HISS predicts that Ag on Zr's site in monoclinic ZrO2 [P21/c] (net spin 0 μB at charge -1 and 1 μB at charge -2) has an offset ΔQ of the potential energy curve minima for charge states -1 and -2 of 3.19 amu^½ Å and a maximum atomic displacement between charge states -1 and -2 of 0.26 angstrom.